First-principles data

We ran MACE-MPA-0 (machine-learned potential) on V3TiS8 (space group Immm) (remark: doubtful: the cell and its end members may not have kept one structure) and found that its energy of mixing from TiS2 and VS2 in the P42/mnm structure is 13.60 meV/atom.